Task: estimate the vdW-DF-C09 result for neutral hydrogen in an interstitial position in VMo$_{2}$NbS$_{8}$ (Cm, no. 8) (24-atom host supercell).
Answer: density of states within about 0.4 eV of the Fermi level 0.429 states/eV per atom

Q: What does PBEsol+D3(BJ) give for GeSi$_{3}$C$_{3}$Sn (Pm, no. 6)?
A: The density of states within about 0.4 eV of the Fermi level is 0.101 states/eV per atom.

Task: estimate the DFT (PBEsol) result for an aluminum atom occupying a silicon lattice site in Fe$_{5}$Si (P$\bar{3}$m1, no. 164) (sublattice concentration 1/6) (remark: doubtful: the average over energy may be far from the value at the Fermi level itself, and can even change the other way).
Answer: density of states within about 0.4 eV of the Fermi level 0.890 states/eV per atom and spin polarisation near the Fermi level 1.28 %

Q: What does HSE06 hybrid DFT give for ordered Ta$_{0.25}$Nb$_{0.75}$Zn (I4mm, no. 107)?
A: The density of states within about 0.4 eV of the Fermi level is 0.653 states/eV per atom, the highest zone-centre vibration of the computed cell is 230.4 cm⁻¹ and the energy of mixing from TaZn and NbZn in the P4/nmm structure is -0.877 meV/atom.

Q: What does HISS give for a neutral gallium-on-scandium antisite in Sc$_{2}$CoNiGa$_{10}$ (P4/mmm, no. 123) (28-atom host supercell)?
A: The density of states within about 0.4 eV of the Fermi level is 0.260 states/eV per atom.

Q: What does HSEsol give for the (010) surface plane of Lu$_{2}$Pt (Pnma, no. 62) (film 9.2 angstroms in thickness)?
A: The density of states within about 0.4 eV of the Fermi level is 0.689 states/eV per atom.

Q: What does HSE12 give for Ag substituting for Au in MgScPtAu (F-43m) (1 in 16)?
A: The density of states within about 0.4 eV of the Fermi level is 0.388 states/eV per atom.

Task: estimate the HSEsol result for La2Au3AgAl4 (P-4m2).
Answer: density of states within about 0.4 eV of the Fermi level 0.437 states/eV per atom

Q: What does DFT (PBEsol) give for a zinc atom occupying a palladium lattice site (site 4 of 5) in MnPd$_{14}$Cu (P4/mmm, no. 123) (sublattice concentration 1/28)?
A: The density of states within about 0.4 eV of the Fermi level is 1.260 states/eV per atom, the spin polarisation near the Fermi level is 6.88 % and the largest spin moment on one atom is 3.834 μB.

Q: What does DFT (PBEsol) give for La3AgAl3Ge2 (P31m)?
A: The density of states within about 0.4 eV of the Fermi level is 0.459 states/eV per atom.

Q: What does SOGGA give for a gallium atom occupying a silicon lattice site in YCuSi (Pmmm, no. 47) (sublattice concentration 1/8)?
A: The density of states within about 0.4 eV of the Fermi level is 0.535 states/eV per atom.

Task: estimate the DFT (PBEsol) result for a neutral Zr vacancy in Zr2Fe3Ni (P63/mmc) (36-atom cell) (remark: doubtful).
Answer: density of states within about 0.4 eV of the Fermi level 1.049 states/eV per atom, spin polarisation near the Fermi level 0.85 %, net spin moment of the cell 0.673 μB and largest spin moment on one atom 1.675 μB

Q: What does DFT (PBEsol) give for a zinc atom occupying a copper lattice site in Sc$_{4}$IrCu$_{2}$Al (R$\bar{3}$m, no. 166) (sublattice concentration 1/8)?
A: The density of states within about 0.4 eV of the Fermi level is 0.617 states/eV per atom.

Task: estimate the HSE06 hybrid DFT result for a neutral tantalum-site vacancy (site 1 of 4) in Ta$_{5}$MoN$_{6}$ (P$\bar{6}$, no. 174) (36-atom host supercell).
Answer: density of states within about 0.4 eV of the Fermi level 0.155 states/eV per atom

Task: estimate the HSE06 hybrid DFT result for a neutral barium-on-indium antisite (site 2 of 3) in Ba$_{2}$AgZn$_{3}$In$_{4}$ (P$\bar{4}$m2, no. 115) (30-atom host supercell).
Answer: density of states within about 0.4 eV of the Fermi level 0.463 states/eV per atom

Q: What does vdW-DF3-opt1 give for ordered Ba$_{2}$SrAl$_{0.5}$Ga$_{0.5}$O (I4/mmm, no. 139)?
A: The density of states within about 0.4 eV of the Fermi level is 0.667 states/eV per atom, the shear modulus (Hill average) is 22.70 GPa, the Young's modulus (Hill average) is 57.12 GPa, the Poisson's ratio (Hill average) is 0.259, the longitudinal speed of sound in a polycrystal is 3.821 km/s and the transverse speed of sound in a polycrystal is 2.181 km/s.

Task: estimate the r2SCAN meta-GGA result for a cadmium atom occupying a palladium lattice site (site 4 of 4) in Pd$_{9}$ZnBi$_{2}$ (P4/mmm, no. 123) (with 5.56% cadmium).
Answer: density of states within about 0.4 eV of the Fermi level 0.372 states/eV per atom

Task: estimate the r²SCAN+SOC result for Hg substituting for In in PdAu3In (C2/c) (1 in 6).
Answer: density of states within about 0.4 eV of the Fermi level 0.293 states/eV per atom

Task: estimate the HSE06 hybrid DFT result for a neutral Sb vacancy in Ni2AuInSb (P3m1) (45-atom cell).
Answer: density of states within about 0.4 eV of the Fermi level 0.357 states/eV per atom

Task: estimate the BEEF-vdW result for a strontium atom occupying a magnesium lattice site in Ca$_{2}$MgRuO$_{6}$ (C2/m, no. 12) (sublattice concentration 1/4).
Answer: density of states within about 0.4 eV of the Fermi level 0.340 states/eV per atom, spin polarisation near the Fermi level 80.74 %, net spin moment of the cell 8 μB and largest spin moment on one atom 1.361 μB

Task: estimate the AM05 result for a neutral palladium-site vacancy (site 2 of 5) in ScPd$_{14}$Au (P4/mmm, no. 123) (32-atom host supercell).
Answer: density of states within about 0.4 eV of the Fermi level 1.298 states/eV per atom

Task: estimate the HSE06 hybrid DFT result for neutral interstitial chromium in MoCrC (P3m1, no. 156) (27-atom host supercell).
Answer: density of states within about 0.4 eV of the Fermi level 0.519 states/eV per atom

Task: estimate the HSE06 hybrid DFT result for Zr2Si2TeSe (P4mm).
Answer: density of states within about 0.4 eV of the Fermi level 0.132 states/eV per atom, shear modulus (Hill average) 54.27 GPa, Young's modulus (Hill average) 125.2 GPa, elastic constant C11 220.9 GPa, elastic constant C12 47.65 GPa and elastic constant C13 38.79 GPa

Task: estimate the DFT (PBEsol) result for Ti$_{5}$Ge$_{2}$Bi (Fmmm, no. 69).
Answer: density of states within about 0.4 eV of the Fermi level 1.024 states/eV per atom